Computed values

ZrSiSe₄ [P2/m] by r2SCAN+rVV10 => E_f -1.01 eV atom⁻¹
MgInO2 [Immm] by DFT-r2SCAN => volumetric mass density 5.42 g cm⁻³, energy relative to competing phases 164 meV atom⁻¹, E_coh per atom 4.54 eV atom⁻¹
ScW4B [Pmmn] by DFT-r2SCAN (remark: the magnetic order is undecided) => max. atomic moment 0.60 μB, μ_0M_s 0.06 T, absolute DOS spin polarization at EF 13 %, ferromagnetic stabilization energy relative to the lowest competing magnetic order 1 meV per magnetic atom
HfMnZn₂ [P6₃mc], compare: mixture by PBEsol against the same mixture relaxed again => ΔE vs. competing-phase mixture (PBEsol) 68 meV atom⁻¹
Sr₄Ru₂MoO₁₂ [R3̄] by DFT-r2SCAN => computed direct band gap 1.18 eV
(100)-oriented NbMn₂ surface [I4/mmm] by r2SCAN+rVV10 => surface energy per unit area 2.37 J/m²
SrRu₂Te₅ [C2/c] by DFT-r2SCAN => E_f -0.68 eV atom⁻¹
Ag₂Be₂SnS₅ [P1] by r2SCAN+rVV10 => energy relative to competing phases 49 meV atom⁻¹
PbMgCd₄O₂(OH)₆F₄ [Pm] by r2SCAN+rVV10 => E_f -1.68 eV atom⁻¹
SnWO3 [P4/nmm] by r2SCAN+rVV10 => volumetric mass density 6.28 g cm⁻³, energy relative to competing phases 250 meV atom⁻¹, E_coh per atom 5.74 eV atom⁻¹, DOS at EF 0.17 per eV per atom
La₂Rh₃C₂ [P2₁/c] by DFT-r2SCAN => cell volume per atom 17.8 Å³/atom
Ag2GaBO4 [R-3m] by DFT-r2SCAN => volumetric mass density 5.87 g cm⁻³, energy relative to competing phases 220 meV atom⁻¹, E_coh per atom 4.60 eV atom⁻¹
Ti₃NbAs₂ [Pmm2] by DFT-r2SCAN => E_f -0.83 eV atom⁻¹
Ba₃InN₃ [P4/nmm] by DFT-r2SCAN => max. atomic moment 0.22 μB, μ_0M_s 0.00 T, absolute DOS spin polarization at EF 0.00 %, ferromagnetic stabilization energy relative to the lowest competing magnetic order -22.7 meV per magnetic atom
rutile-type manganese(II) fluoride by r2SCAN+U fit to orders, Monte Carlo => Néel temperature from energy mapping 59 K [experiment: Néel temperature = 67.5 K (rutile)]
Nd₂Fe₂O₃Se₂ [I4/mmm] by DFT-r2SCAN => cell volume per atom 16.8 Å³/atom
Zr(HPO₄)F₂ [C2/m] by r2SCAN+rVV10 => computed bandgap 5.22 eV
(100)-oriented GaAl₂V₃O₁₂ surface [I4̄] by DFT-r2SCAN => IP 8.38 eV
(103)-oriented Ni₅SiB₂ surface [I4/mcm], nonmagnetic calculation by DFT-r2SCAN => surface energy per unit area 2.18 J/m²
NiAl₂ZrN₄ [Pmn2₁] by DFT-r2SCAN => cell volume per atom 11.7 Å³/atom
NiGa2ZrN4 [P3m1] by DFT-r2SCAN => volumetric mass density 6.42 g cm⁻³, energy relative to competing phases 86 meV atom⁻¹, E_coh per atom 5.17 eV atom⁻¹, DOS at EF 0.13 per eV per atom
CaAs₂ [C2/m] by DFT-r2SCAN => E_f -0.81 eV atom⁻¹
Ti₁₅CrGa₈ [P6̄m2], double counting: fixed, bands: pbesol, kelvin: 600 by PBEsol+DMFT at 600 K with a fixed double counting, paramagnetic => paramagnetic DMFT band gap 0.0 eV, DFT+DMFT mass enhancement factor 1.37, DMFT electronic specific heat coefficient per formula unit 106.7 mJ/(mol K²), long-time local moment from DMFT 1.47 μB, instantaneous on-site magnetic moment m_inst (DMFT) 2.67 μB
PrEuTiO₄ [P2₁/c] by r2SCAN+U => volumetric mass density 6.82 g cm⁻³, energy relative to competing phases 62 meV atom⁻¹
ZnPtO₂ [P4₂/m] by DFT-r2SCAN => net spin moment 0.00 μB/atom
Na₅SiP₃ [P2₁/c] by DFT-HSE06 => net spin moment 0.00 μB/atom
Cu₃Si₄O₁₀(OH)₂·H₂O [P1] by r2SCAN+U+rVV10 => E_f -2.00 eV atom⁻¹
SnNb₂O₅ [Pc] by PET-MAD, harmonic, on a structure that the potential relaxed and DFT didn't => frequency of the softest zone-centre optic mode with a machine-learning interatomic potential (negative when imaginary) -27 1/cm, ML-potential frequency of the top Gamma-point phonon excluding the LO shift 880 1/cm, minimum phonon frequency over cell-doubling q-points with a machine-learned interatomic potential (negative values denote imaginary frequencies) -27 1/cm, imaginary soft-mode frequency from an ML potential (most negative value, 0 if none) -27 1/cm, maximum phonon frequency (machine-learning potential) 901 1/cm
niobium dioxide [P4̄] by r2SCANh => computed bandgap 0.87 eV [experiment: NbO2 (I41/a): band gap = 0.88 eV]
TiGe₅ [Pmma] by DFT-r2SCAN => volumetric mass density 5.56 g cm⁻³, energy relative to competing phases 84 meV atom⁻¹, E_coh per atom 4.15 eV atom⁻¹, DOS at EF 0.22 per eV per atom
Fe₂VO₅ [Cmc2₁] by r2SCAN+U => net spin moment 0.00 μB/atom
Cr₃CoNiSiC [F4̄3m] by DFT-r2SCAN => cell volume per atom 10.8 Å³/atom